## beta-MgMoO4
HSE06 hybrid DFT results
strongest infrared line in HSE06: 732 cm⁻¹
strength of the strongest infrared line in HSE06: 688 km/mol per formula unit
strength per volume of all the infrared lines in HSE06: 51.46 km/mol per Å³
share of the strongest infrared line in the strength of all, in HSE06: 17 %
highest vibration at Γ, without the longitudinal shift, in HSE06: 1018 cm⁻¹

## WSi31 in Cm
HSE06 hybrid DFT results
strongest infrared line in HSE06: 397 cm⁻¹
strength of the strongest infrared line in HSE06: 19 km/mol per formula unit
strength per volume of all the infrared lines in HSE06: 0.33 km/mol per Å³
share of the strongest infrared line in the strength of all, in HSE06: 9 %
highest vibration at Γ, without the longitudinal shift, in HSE06: 513 cm⁻¹

## Hf2ZrN4 in Cmcm
HSE06 hybrid DFT results
strongest infrared line in HSE06: 281 cm⁻¹
strength of the strongest infrared line in HSE06: 6662 km/mol per formula unit
strength per volume of all the infrared lines in HSE06: 197.78 km/mol per Å³
share of the strongest infrared line in the strength of all, in HSE06: 40 %
highest vibration at Γ, without the longitudinal shift, in HSE06: 728 cm⁻¹

## CaMg2F6 in P-31m
HSE06 hybrid DFT results
strongest infrared line in HSE06: 409 cm⁻¹
strength of the strongest infrared line in HSE06: 1171 km/mol per formula unit
strength per volume of all the infrared lines in HSE06: 21.10 km/mol per Å³
share of the strongest infrared line in the strength of all, in HSE06: 49 %
highest vibration at Γ, without the longitudinal shift, in HSE06: 457 cm⁻¹

## MgMo2O7 in P2_1/c
HSE06 hybrid DFT results
strongest infrared line in HSE06: 798 cm⁻¹
strength of the strongest infrared line in HSE06: 1663 km/mol per formula unit
strength per volume of all the infrared lines in HSE06: 45.56 km/mol per Å³
share of the strongest infrared line in the strength of all, in HSE06: 22 %
highest vibration at Γ, without the longitudinal shift, in HSE06: 1064 cm⁻¹